Calculated properties

According to r2SCAN+rVV10, harmonic, GeIr2SSe2 in P2_1, no. 4 (element: Ge) has a lowest Γ-point optical phonon frequency (r2SCAN, negative if imaginary) of 117 cm⁻¹, a maximum Γ-point phonon frequency ω_max (r²SCAN, no non-analytic term correction) of 359 cm⁻¹, a lowest cell-doubling phonon frequency (r2SCAN, negative if imaginary) of 75 cm⁻¹, a wavenumber of the largest imaginary mode at the r²SCAN level (written as negative, 0 if absent) of 0 cm⁻¹, a phonon cutoff frequency from r2SCAN of 366 cm⁻¹ and a phonon DOS centroid (r2SCAN) of 215 cm⁻¹.
At the r2SCAN, harmonic level, GdH9Re in P-6m2, no. 187 (element: H) shows a lowest Γ-point optical phonon frequency (r2SCAN, negative if imaginary) of 91 cm⁻¹, a maximum Γ-point phonon frequency ω_max (r²SCAN, no non-analytic term correction) of 2047 cm⁻¹, a lowest cell-doubling phonon frequency (r2SCAN, negative if imaginary) of 57 cm⁻¹, a wavenumber of the largest imaginary mode at the r²SCAN level (written as negative, 0 if absent) of 0 cm⁻¹, a phonon cutoff frequency from r2SCAN of 2047 cm⁻¹ and a phonon DOS centroid (r2SCAN) of 940 cm⁻¹.